Computed values

At the r²SCAN level, a Hf<sub>4</sub>InGaN<sub>2</sub>(101) slab (space group Pmmn) shows a specific surface energy of 1.59 J/m^2.